{"compound": "trigonal Al3BN2P2(11-20) surface", "space_group": "P3m1, trigonal", "system": "8.2 Å film", "method": "r2SCAN", "E_vac − E_CBM [eV]": 3.51}
{"compound": "B1 indium(III) phosphide", "system": "Te incorporated on the P sublattice, 1 in 27", "method": "LDA", "remark": "doubtful: it includes the strain energy of another functional's geometry", "substitution energy E_sub [eV]": -0.20}
{"compound": "monoclinic Al2Ga3In3P2As6", "space_group": "C2, monoclinic", "method": "PBEsol", "calculated E_gap [eV]": 0.59}
{"compound": "cobalt trichloride", "system": "neutral Cl vacancy in a sheet, 32-atom cell", "method": "HISS", "remark": "doubtful", "E_vac − E_CBM [eV]": 7.22}